Computed values

unsupported 8-cation-layer (101) slab cleaved from ferroelectric o-Hf0.5Zr0.5O2 (Pca21), P ∥ c, alternating Hf/Zr planes, 3 H2O(ads) per face and 1 H⁺ moved (P+ face → P− face) per 37 Å²
functional: LDA on r²SCAN+rVV10 geometries
remark: not checked against measurements; sensitive to the arrangement of H
vacuum level at the polarization's positive face minus that at its negative face: -0.07 eV

free-standing slab model of the (011) surface of polar orthorhombic Pmn2_1 HfO2 containing 5 cation layers, top and bottom surfaces each with 2 O swapped for as many NH per 43 Å², Miller indices of the 3.4 × 5.1 × 3.8 Å cell
functional: r²SCAN+rVV10
remark: not checked against measurements; it may have no barrier to the lower form; sensitive to the arrangement of H; only metastable
vacuum level at the polarization's positive face minus that at its negative face: -2.17 eV